Calculated properties

[DFT-PBE] (100)-oriented ordered Zr0.5Ti0.5O2 surface (#119), 7.8 Å thin film: ionisation energy = 6.80 eV
[DFT-PBEsol] (010)-oriented ZnCd2Hg3S3Te3 surface (#8), 6.5 Å thin film: ionisation energy = 5.34 eV
[DFT-PBE] (11-20)-oriented Hg3S2Te surface (#156), 6.6 Å thin film: ionisation energy = 5.40 eV
[DFT-PBEsol] InBP2, (11-20) thin film, with a thickness of about 7 Å, orientation given in the ordered crystal's own axes: ionisation energy = 5.01 eV